Relaxed structures from a DFT study of these cases:
- a large monolayer island on the (111) surface of CoSi2; fluorite structure, unreconstructed, the B step (close-packed, with a triangular microfacet) and the open step along [11-2]
- the A step (close-packed, with a square microfacet) on the (111) surface of CoSi2; fluorite structure, unreconstructed, one layer high
- the B step (close-packed, with a triangular microfacet) on the (111) surface of CoSi2; fluorite structure, unreconstructed, one layer high
- the open step along [11-2] on the (111) surface of CoSi2; fluorite structure, unreconstructed, one layer high

They can include metastable forms, forms that only their symmetry keeps from distorting, and reference structures, such as a clean host or a free molecule. Many lattices were held, and may come from another functional.

A slab (40 Co and 82 Si atoms), relaxed in PBEsol:
122
Lattice="6.5076 0 0 1.0846 13.5031 0 0 0 30.1" pbc="T T F"
Si 2.794 5.004 6.186
Si 5.949 6.822 6.55
Co 4.93 4.785 6.798
Si 2.705 8.626 6.927
Co 1.633 6.615 7.144
Si 3.896 2.867 7.161
Si 5.961 10.476 7.356
Si 0.573 4.601 7.494
Co 4.871 8.501 7.587
Si 2.702 12.306 7.779
Si 3.829 6.482 7.927
Co 1.623 10.324 7.987
Si 4.882 0.651 8.116
Si 7.056 8.31 8.313
Co 4.881 12.192 8.387
Si 1.609 2.486 8.487
Si 3.792 10.166 8.748
Co 0.533 0.524 8.805
Si 4.889 4.313 9.019
Si 7.051 11.989 9.162
Co 3.756 2.311 9.321
Si 1.625 6.128 9.385
Si 2.698 0.3 9.604
Co 0.549 4.123 9.747
Si 4.886 7.978 9.813
Si 5.941 2.126 10.047
Co 3.799 5.974 10.156
Si 1.627 9.805 10.22
Si 2.705 3.971 10.486
Co 7.057 7.793 10.557
Si 4.877 11.64 10.628
Si 5.973 5.798 10.9
Co 3.798 9.637 10.987
Si 1.62 13.467 11.053
Si 2.715 7.633 11.322
Co 7.041 11.462 11.401
Si 3.793 1.776 11.553
Si 5.968 9.455 11.727
Co 3.781 13.272 11.837
Si 0.545 3.603 11.978
Si 2.697 11.279 12.155
Co 5.966 1.592 12.278
Si 3.798 5.446 12.394
Si 5.954 13.099 12.591
Co 2.716 3.436 12.726
Si 7.053 7.275 12.805
Si 1.624 1.427 13.023
Co 5.971 5.264 13.137
Si 3.795 9.107 13.226
Si 4.886 3.26 13.456
Co 2.71 7.101 13.563
Si 7.047 10.94 13.647
Si 1.628 5.098 13.885
Co 5.964 8.932 13.971
Si 3.793 12.765 14.083
Si 4.881 6.927 14.295
Co 2.705 10.762 14.402
Si 5.97 1.086 14.524
Si 1.621 8.758 14.718
Co 5.96 12.587 14.833
Si 2.716 2.918 14.963
Si 4.876 10.585 15.137
Co 1.633 0.916 15.267
Si 5.971 4.745 15.382
Si 1.622 12.417 15.576
Co 4.888 2.742 15.698
Si 2.711 6.576 15.805
Si 3.799 0.738 16.017
Co 1.628 4.571 16.129
Si 5.964 8.406 16.215
Si 0.546 2.563 16.453
Co 4.882 6.402 16.537
Si 2.706 10.244 16.644
Si 3.797 4.396 16.874
Co 1.622 8.239 16.963
Si 5.968 12.076 17.077
Si 0.539 6.228 17.295
Co 4.876 10.067 17.374
Si 1.638 0.404 17.509
Si 3.794 8.057 17.706
Co 1.626 11.911 17.822
Si 4.895 2.224 17.945
Si 7.047 9.9 18.122
Co 3.811 0.231 18.263
Si 1.624 4.048 18.373
Si 3.799 11.727 18.547
Co 0.551 2.041 18.699
Si 4.878 5.87 18.778
Si 5.973 0.036 19.047
Co 3.794 3.866 19.113
Si 1.619 7.705 19.2
Si 2.715 1.863 19.472
Co 0.535 5.71 19.543
Si 4.887 9.532 19.614
Si 5.965 3.698 19.88
Co 3.793 7.529 19.944
Si 1.651 11.377 20.053
Si 2.707 5.525 20.287
Co 7.043 9.38 20.353
Si 4.894 13.203 20.496
Si 5.967 7.375 20.715
Co 3.836 11.192 20.779
Si 0.541 1.514 20.938
Si 2.704 9.19 21.081
Co 7.059 12.979 21.295
Si 3.8 3.338 21.352
Si 5.983 11.017 21.613
Co 2.711 1.311 21.713
Si 0.536 5.193 21.787
Si 2.711 12.852 21.984
Co 5.969 3.179 22.113
Si 3.763 7.021 22.173
Si 4.89 1.197 22.321
Co 2.721 5.002 22.513
Si 7.019 8.902 22.606
Si 1.631 3.027 22.744
Si 3.696 10.636 22.939
Co 5.959 6.888 22.956
Si 4.887 4.877 23.173
Co 2.662 8.718 23.302
Si 1.644 6.681 23.55
Si 4.798 8.499 23.914

A slab (29 Co and 60 Si atoms), relaxed in PBEsol:
89
Lattice="6.5076 0 0 1.0846 13.5031 0 0 0 25.4" pbc="T T F"
Si 6.607 1.574 6.166
Si 3.244 3.368 6.566
Co 2.226 1.336 6.788
Si 6.515 5.166 6.959
Co 5.435 3.159 7.15
Si 2.272 12.916 7.158
Si 3.264 7.012 7.398
Si 4.377 1.146 7.495
Co 2.173 5.041 7.623
Si 6.514 8.843 7.818
Si 1.124 3.023 7.933
Co 5.435 6.863 8.025
Si 3.261 10.699 8.13
Si 4.357 4.85 8.328
Co 2.183 8.727 8.424
Si 6.495 12.538 8.476
Si 1.094 6.707 8.768
Co 5.423 10.57 8.82
Si 2.185 0.859 9.01
Si 4.351 8.536 9.177
Co 2.137 12.365 9.32
Si 5.426 2.672 9.389
Si 1.081 10.359 9.605
Co 4.348 0.673 9.745
Si 2.18 4.515 9.843
Si 4.319 12.183 10.037
Co 1.09 2.513 10.159
Si 5.431 6.345 10.255
Si 6.501 0.521 10.467
Co 4.353 4.332 10.572
Si 2.175 8.185 10.661
Si 3.263 2.346 10.888
Co 1.095 6.178 11.013
Si 5.419 10.021 11.073
Si 6.517 4.177 11.315
Co 4.338 8.013 11.421
Si 2.167 11.836 11.55
Si 3.267 6.004 11.725
Co 1.076 9.83 11.836
Si 4.336 0.163 11.977
Si 6.502 7.843 12.14
Co 4.338 11.662 12.274
Si 1.086 2.007 12.401
Si 3.244 9.667 12.576
Co 0 0 12.7
Si 4.348 3.836 12.824
Si 6.506 11.496 12.999
Co 3.254 1.841 13.126
Si 1.091 5.66 13.26
Si 3.256 13.34 13.423
Co 6.516 3.673 13.564
Si 4.326 7.499 13.675
Si 5.425 1.667 13.85
Co 3.254 5.49 13.979
Si 1.075 9.326 14.085
Si 2.173 3.482 14.327
Co 6.497 7.325 14.387
Si 4.329 11.157 14.512
Si 5.417 5.318 14.739
Co 3.239 9.171 14.828
Si 1.091 12.983 14.933
Si 2.161 7.158 15.145
Co 6.502 10.99 15.241
Si 3.273 1.32 15.363
Si 5.412 8.988 15.557
Co 3.244 12.83 15.655
Si 6.511 3.144 15.795
Si 2.167 10.831 16.011
Co 5.455 1.138 16.08
Si 3.241 4.968 16.223
Si 5.407 12.644 16.39
Co 2.169 2.933 16.58
Si 6.498 6.796 16.632
Si 1.097 0.965 16.924
Co 5.409 4.776 16.976
Si 3.235 8.653 17.072
Si 4.331 2.805 17.27
Co 2.157 6.64 17.375
Si 6.468 10.48 17.467
Si 1.079 4.66 17.582
Co 5.419 8.462 17.777
Si 3.215 12.357 17.905
Si 4.328 6.491 18.002
Si 5.32 0.587 18.242
Co 2.158 10.344 18.25
Si 1.077 8.337 18.441
Co 5.366 12.168 18.612
Si 4.348 10.135 18.834
Si 0.985 11.929 19.234

A slab (41 Co and 82 Si atoms), relaxed in PBEsol:
123
Lattice="6.5076 0 0 1.0846 13.5031 0 0 0 29.7" pbc="T T F"
Si 4.394 5.923 6.173
Co 3.275 3.928 6.368
Si 1.093 7.749 6.573
Si 2.211 2.001 6.723
Co 6.576 5.679 6.762
Si 4.34 9.575 6.957
Si 5.384 3.769 7.118
Co 3.272 7.576 7.178
Si 1.071 11.394 7.386
Si 2.21 5.548 7.531
Co 6.496 9.415 7.591
Si 4.335 13.253 7.709
Si 5.466 7.379 7.904
Co 3.252 11.284 7.984
Si 6.483 1.567 8.06
Si 2.174 9.254 8.333
Co 6.498 13.121 8.399
Si 3.25 3.417 8.584
Si 5.42 11.087 8.758
Co 2.132 1.424 8.881
Si 6.527 5.211 8.988
Si 2.158 12.913 9.196
Co 5.419 3.21 9.31
Si 3.259 7.049 9.404
Si 4.305 1.215 9.635
Co 2.173 5.053 9.77
Si 6.517 8.892 9.822
Si 1.068 3.049 10.091
Co 5.436 6.874 10.139
Si 3.255 10.732 10.224
Si 4.349 4.881 10.491
Co 2.185 8.72 10.57
Si 6.503 12.559 10.643
Si 1.092 6.725 10.913
Co 5.422 10.553 10.989
Si 2.16 0.877 11.127
Si 4.352 8.542 11.321
Co 2.16 12.374 11.424
Si 5.43 2.693 11.559
Si 1.083 10.373 11.738
Co 4.339 0.689 11.86
Si 2.169 4.527 11.997
Si 4.331 12.197 12.173
Co 1.087 2.525 12.326
Si 5.431 6.362 12.396
Si 6.504 0.519 12.615
Co 4.344 4.348 12.724
Si 2.183 8.192 12.812
Si 3.258 2.346 13.045
Co 1.09 6.192 13.153
Si 5.427 10.025 13.233
Si 6.507 4.187 13.478
Co 4.35 8.018 13.566
Si 2.17 11.854 13.666
Si 3.259 6.014 13.891
Co 1.092 9.844 13.979
Si 4.339 0.176 14.106
Si 6.51 7.845 14.309
Co 4.335 11.674 14.413
Si 1.087 2.006 14.556
Si 3.254 9.67 14.727
Co 0 0 14.85
Si 4.338 3.833 14.973
Si 6.506 11.497 15.144
Co 3.257 1.829 15.287
Si 1.082 5.658 15.391
Si 3.253 13.327 15.594
Co 6.501 3.659 15.721
Si 4.333 7.489 15.809
Si 5.422 1.649 16.034
Co 3.242 5.485 16.134
Si 1.085 9.316 16.222
Si 2.165 3.478 16.467
Co 6.503 7.311 16.547
Si 4.334 11.157 16.655
Si 5.409 5.311 16.888
Co 3.249 9.155 16.976
Si 1.088 12.985 17.085
Si 2.161 7.141 17.304
Co 6.505 10.978 17.374
Si 3.261 1.306 17.527
Si 5.423 8.976 17.703
Co 3.253 12.814 17.84
Si 6.509 3.13 17.962
Si 2.163 10.81 18.141
Co 5.433 1.129 18.276
Si 3.24 4.961 18.379
Si 5.432 12.626 18.573
Co 2.171 2.95 18.711
Si 6.5 6.778 18.787
Si 1.089 0.944 19.057
Co 5.407 4.783 19.13
Si 3.244 8.622 19.209
Si 4.337 2.771 19.476
Co 2.157 6.629 19.561
Si 6.524 10.454 19.609
Si 1.076 4.611 19.878
Co 5.42 8.45 19.93
Si 3.287 12.288 20.065
Si 4.333 6.454 20.296
Co 2.173 10.293 20.39
Si 5.434 0.591 20.504
Si 1.066 8.292 20.712
Co 5.46 12.079 20.819
Si 2.173 2.416 20.942
Si 4.342 10.086 21.116
Co 1.094 0.382 21.301
Si 5.418 4.249 21.367
Si 1.11 11.936 21.64
Co 4.341 2.219 21.716
Si 2.126 6.124 21.796
Si 3.257 0.25 21.991
Co 1.096 4.088 22.109
Si 5.382 7.956 22.169
Si 6.522 2.109 22.314
Co 4.32 5.927 22.522
Si 2.209 9.734 22.582
Si 3.252 3.928 22.743
Co 1.016 7.825 22.938
Si 5.382 11.503 22.977
Si 6.499 5.754 23.127
Co 4.317 9.575 23.332
Si 3.198 7.58 23.527

A slab (30 Co and 60 Si atoms), relaxed in PBEsol:
90
Lattice="6.5076 0 0 1.0846 13.5031 0 0 0 25" pbc="T T F"
Si 1.669 2.461 6.177
Co 0.556 0.453 6.376
Si 4.887 4.297 6.589
Si 7.076 12.023 6.748
Co 3.852 2.239 6.763
Si 1.631 6.122 6.987
Si 2.672 0.313 7.114
Co 0.559 4.126 7.181
Si 4.875 7.946 7.428
Si 6.001 2.093 7.516
Co 3.791 5.969 7.618
Si 1.624 9.808 7.734
Si 2.75 3.933 7.9
Co 7.054 7.832 8.025
Si 4.867 11.612 8.051
Si 5.974 5.803 8.341
Co 3.788 9.669 8.43
Si 1.621 13.456 8.585
Si 2.712 7.639 8.776
Co 7.012 11.473 8.923
Si 3.813 1.757 8.981
Si 5.955 9.465 9.217
Co 3.796 13.255 9.302
Si 0.544 3.594 9.406
Si 2.681 11.271 9.643
Co 5.966 1.598 9.758
Si 3.803 5.44 9.843
Co 2.723 3.422 10.132
Si 5.944 13.105 10.089
Si 7.049 7.277 10.261
Si 1.638 1.434 10.45
Co 5.977 5.264 10.576
Si 3.793 9.103 10.674
Si 4.885 3.276 10.887
Co 2.707 7.098 11.013
Si 7.037 10.928 11.154
Si 1.635 5.09 11.303
Co 5.952 8.92 11.449
Si 3.803 12.741 11.551
Si 4.878 6.921 11.735
Co 2.711 10.74 11.869
Si 5.958 1.083 11.991
Si 1.614 8.753 12.175
Co 5.961 12.591 12.331
Si 2.718 2.923 12.386
Si 4.874 10.581 12.614
Co 1.631 0.912 12.669
Si 5.978 4.75 12.825
Si 1.634 12.42 13.009
Co 4.882 2.763 13.131
Si 2.714 6.582 13.265
Si 3.789 0.762 13.449
Co 1.641 4.583 13.551
Si 5.957 8.413 13.697
Si 0.555 2.575 13.846
Co 4.885 6.405 13.987
Si 2.707 10.228 14.113
Si 3.799 4.4 14.326
Co 1.615 8.239 14.424
Si 5.954 12.069 14.55
Si 0.543 6.226 14.739
Si 1.648 0.398 14.911
Co 4.869 10.081 14.868
Si 3.789 8.063 15.157
Co 1.626 11.905 15.242
Si 4.912 2.232 15.357
Si 7.048 9.909 15.594
Co 3.796 0.248 15.698
Si 1.637 4.038 15.783
Si 3.779 11.746 16.019
Co 0.58 2.03 16.077
Si 4.881 5.864 16.224
Si 5.971 0.047 16.415
Co 3.804 3.834 16.57
Si 1.618 7.7 16.659
Si 2.725 1.891 16.949
Co 0.538 5.672 16.975
Si 4.842 9.57 17.1
Si 5.968 3.695 17.266
Co 3.801 7.534 17.382
Si 1.591 11.41 17.484
Si 2.717 5.557 17.572
Co 7.033 9.377 17.819
Si 4.92 13.19 17.886
Si 5.962 7.381 18.013
Co 3.74 11.264 18.237
Si 0.516 1.48 18.252
Si 2.705 9.206 18.411
Co 7.036 13.05 18.624
Si 5.923 11.042 18.823

A slab (42 Co and 82 Si atoms), relaxed in PBEsol:
124
Lattice="6.5076 0 0 1.0846 13.5031 0 0 0 30.1" pbc="T T F"
Si 2.717 4.909 6.22
Co 1.624 2.973 6.465
Si 5.962 6.794 6.563
Co 4.908 4.749 6.793
Si 2.709 8.634 6.922
Si 3.773 2.817 7.125
Co 1.637 6.63 7.161
Si 5.964 10.467 7.348
Si 0.541 4.622 7.535
Co 4.871 8.482 7.56
Si 2.714 12.306 7.767
Si 3.825 6.461 7.901
Co 1.631 10.327 7.976
Si 4.863 0.657 8.131
Si 7.051 8.321 8.316
Co 4.889 12.173 8.395
Si 1.617 2.482 8.619
Si 3.798 10.153 8.735
Co 0.528 0.511 8.785
Si 4.886 4.297 9.014
Si 7.054 11.984 9.154
Co 3.779 2.312 9.351
Si 1.625 6.131 9.396
Si 2.702 0.296 9.592
Co 0.536 4.143 9.785
Si 4.888 7.972 9.797
Si 5.955 2.123 10.05
Co 3.797 5.968 10.138
Si 1.633 9.807 10.214
Si 2.708 3.972 10.501
Co 7.056 7.799 10.557
Si 4.88 11.636 10.633
Si 5.959 5.816 10.913
Co 3.801 9.628 10.976
Si 1.624 13.471 11.048
Si 2.713 7.629 11.315
Co 7.048 11.466 11.392
Si 3.798 1.776 11.573
Si 5.969 9.461 11.722
Co 3.784 13.275 11.831
Si 0.546 3.603 12.004
Si 2.704 11.276 12.146
Co 5.975 1.591 12.285
Si 3.799 5.448 12.393
Si 5.958 13.1 12.584
Co 2.718 3.437 12.737
Si 7.053 7.277 12.805
Si 1.631 1.426 13.028
Co 5.968 5.27 13.148
Si 3.794 9.108 13.221
Si 4.888 3.258 13.465
Co 2.711 7.101 13.558
Si 7.047 10.942 13.64
Si 1.627 5.099 13.894
Co 5.962 8.935 13.963
Si 3.794 12.766 14.081
Si 4.879 6.931 14.3
Co 2.703 10.763 14.393
Si 5.972 1.088 14.529
Si 1.62 8.759 14.711
Co 5.96 12.591 14.827
Si 2.719 2.916 14.971
Si 4.873 10.587 15.129
Co 1.632 0.912 15.273
Si 5.972 4.744 15.389
Si 1.62 12.415 15.571
Co 4.889 2.74 15.707
Si 2.713 6.572 15.8
Si 3.798 0.737 16.019
Co 1.63 4.568 16.137
Si 5.965 8.405 16.206
Si 0.545 2.561 16.46
Co 4.882 6.403 16.542
Si 2.704 10.245 16.635
Si 3.798 4.395 16.879
Co 1.625 8.233 16.952
Si 5.961 12.077 17.072
Si 0.539 6.226 17.295
Co 4.875 10.066 17.363
Si 1.634 0.403 17.516
Si 3.793 8.055 17.707
Co 1.618 11.912 17.815
Si 4.888 2.227 17.954
Si 7.047 9.9 18.096
Co 3.808 0.229 18.269
Si 1.624 4.042 18.378
Si 3.794 11.727 18.527
Co 0.544 2.037 18.708
Si 4.879 5.874 18.785
Si 5.968 0.032 19.052
Co 3.791 3.876 19.124
Si 1.633 7.687 19.187
Si 2.712 1.867 19.467
Co 0.536 5.704 19.543
Si 4.884 9.531 19.599
Si 5.96 3.696 19.886
Co 3.795 7.535 19.962
Si 1.637 11.38 20.05
Si 2.705 5.531 20.303
Co 7.056 9.36 20.315
Si 4.89 13.207 20.508
Si 5.967 7.372 20.704
Co 3.814 11.191 20.749
Si 0.538 1.519 20.946
Si 2.706 9.206 21.086
Co 7.064 12.992 21.315
Si 3.794 3.351 21.365
Si 5.976 11.021 21.481
Co 2.703 1.33 21.705
Si 0.541 5.182 21.784
Si 2.729 12.846 21.969
Co 5.961 3.176 22.124
Si 3.768 7.042 22.199
Si 4.878 1.197 22.333
Co 2.721 5.021 22.54
Si 7.052 8.881 22.565
Si 1.628 3.037 22.752
Co 5.955 6.873 22.939
Si 3.819 10.686 22.975
Si 4.883 4.869 23.178
Co 2.684 8.754 23.307
Si 1.631 6.709 23.537
Co 5.968 10.53 23.635
Si 4.875 8.595 23.88

A slab (30 Co and 58 Si atoms), relaxed in PBEsol:
88
Lattice="6.5076 0 0 1.0846 13.5031 0 0 0 25" pbc="T T F"
Si 1.622 2.363 6.236
Co 0.538 0.422 6.464
Si 4.871 4.237 6.606
Co 3.815 2.199 6.796
Si 1.622 6.068 6.985
Si 2.689 0.26 7.123
Co 0.542 4.075 7.205
Si 4.875 7.898 7.405
Si 5.954 2.061 7.541
Co 3.783 5.919 7.627
Si 1.63 9.735 7.803
Si 2.733 3.898 7.921
Co 7.048 7.76 8.03
Si 4.863 11.597 8.142
Si 5.96 5.76 8.354
Co 3.802 9.61 8.434
Si 1.611 13.427 8.616
Si 2.708 7.6 8.773
Co 7.036 11.449 8.797
Si 3.793 1.739 9.018
Si 5.966 9.433 9.178
Co 3.775 13.256 9.349
Si 0.53 3.576 9.432
Si 2.701 11.252 9.601
Co 5.95 1.588 9.79
Si 3.795 5.414 9.857
Si 5.951 13.075 10.033
Co 2.702 3.406 10.156
Si 7.051 7.255 10.268
Si 1.614 1.418 10.491
Co 5.967 5.247 10.6
Si 3.794 9.092 10.674
Si 4.866 3.263 10.912
Co 2.71 7.083 11.02
Si 7.05 10.931 11.063
Si 1.627 5.082 11.322
Co 5.962 8.93 11.422
Si 3.791 12.756 11.575
Si 4.882 6.929 11.729
Co 2.705 10.748 11.843
Si 5.964 1.083 12.017
Si 1.62 8.755 12.145
Co 5.971 12.575 12.264
Si 2.714 2.921 12.42
Si 4.878 10.582 12.58
Co 1.621 0.928 12.736
Si 5.973 4.748 12.855
Si 1.628 12.42 12.983
Co 4.887 2.755 13.157
Si 2.71 6.574 13.271
Si 3.801 0.747 13.425
Co 1.631 4.573 13.578
Si 5.965 8.421 13.678
Si 0.542 2.572 13.937
Co 4.882 6.42 13.98
Si 2.726 10.24 14.088
Si 3.798 4.411 14.326
Co 1.625 8.256 14.4
Si 5.978 12.086 14.509
Si 0.541 6.249 14.732
Co 4.89 10.097 14.844
Si 1.641 0.428 14.967
Si 3.797 8.089 15.143
Co 1.642 11.915 15.21
Si 4.891 2.251 15.399
Si 7.062 9.927 15.568
Co 3.817 0.247 15.651
Si 1.626 4.07 15.822
Si 3.799 11.764 15.982
Co 0.557 2.054 16.203
Si 4.884 5.903 16.227
Si 5.981 0.076 16.384
Co 3.79 3.893 16.566
Si 1.633 7.743 16.646
Si 2.729 1.906 16.858
Co 0.545 5.743 16.97
Si 4.859 9.605 17.079
Si 5.962 3.768 17.197
Co 3.81 7.584 17.373
Si 1.638 11.442 17.459
Si 2.717 5.606 17.595
Co 7.05 9.428 17.795
Si 4.904 13.243 17.877
Si 5.97 7.435 18.015
Co 3.777 11.304 18.204
Si 2.721 9.266 18.394
Co 7.054 13.081 18.536
Si 5.97 11.14 18.764
